r2SCAN run on Ti-doped Σ11 (332)[1-10] symmetric tilt grain boundary in bcc Mo, one solute per 0.93 nm² of boundary area (remark: not checked against measurements) finished: ΔE_seg,FS from substitutional bulk Mo, minimum-energy site on either fracture surface, negative if bound = -0.15 eV